| Formula | Symmetry | Case | Method | Remark | Result |
|---|---|---|---|---|---|
| wurtzite ZnS | - | under uniaxial strain of -2% in the [11-20] direction | DFT-LDA | - | energy relative to the unstrained cell 2.300 meV/atom; uniaxial stress, positive in tension -1.940 GPa |
| Fe2CoPt | Pmm2 | biaxially strained by -0.8% in the (001) plane | MACE-MPA-0 (machine-learned potential) | doubtful: it relaxed to a cell whose proportions differ from the given one's by over 8% | energy relative to the unstrained cell 0.453 meV/atom; mean in-plane stress, positive in tension -0.720 GPa |